DFT results

Nb1 O5 W1 (space group No. 107)
functional: MACE-MPA-0 (machine-learned potential)
remark: without LO-TO splitting
top optical phonon: 848 cm-1

B1 Ga1 S2 (space group No. 187)
functional: LDA
remark: without LO-TO splitting
top optical phonon: 975 cm-1